DFT-PBEsol run on α-cristobalite SiO2(101) with 4.9 single silanols per nm², band of the Mo-C stretch of CH3 bonded to Mo (one mode per cell) at the reacting site after the step O-MoCl4* + AlMe3 → O-MoMeCl3* + AlMe2Cl (earlier: MoCl5 binds at O-H and loses Cl as HCl), 1.6 nm² cell (remark: not checked against measurements; the product may have lower forms) finished: per-cell infrared absorption intensity for light polarized normal to the surface = 14 km/mol